Formula; Symmetry; Case; Theory; Remark; Computed electronic band gap [eV]
Rn; Im3̄m, cubic; at 1.5 GPa; LDA+SOC; -; 3.2
ordered HgSe₀.₁₂₅Te₀.₈₇₅; Fmm2, orthorhombic; -; CAM-B3LYP; doubtful: the run may have ended in a false, metastable or unconverged electronic or spin state; 0.7
Zn₂Sb₂O₇; C2/m, monoclinic; +2.4% uniaxial strain along [001]; HSE06; -; 3.5
SrFe₂O₆; P3̄1m, trigonal; -; mTASK; not the ground state; 1.6
ZnWO4; P2/c; -; r2SCAN; -; 3.3
Ni₂PtAl₃; P3m1, trigonal; -1% biaxial strain in the (10-10) plane; r2SCAN+SOC; -; 0.0
Al3BAs4; Cm; -; LDA; -; 0.9
Cu₅NiSn₂; R3m, rhombohedral; -; HSE06; -; 0.0